DFT results

r2SCAN+rVV10 run on acetic acid adsorbed on a free monolayer of h-BN, coverage 0.74 per nm², intact finished: shortest nonbonded distance from adsorbate O to surface B = 3.10 Å, largest change in C-O bond length on adsorption = 0.003 Å, largest change in C-H bond length on adsorption = 0.001 Å, largest change in O-H bond length on adsorption = 0.001 Å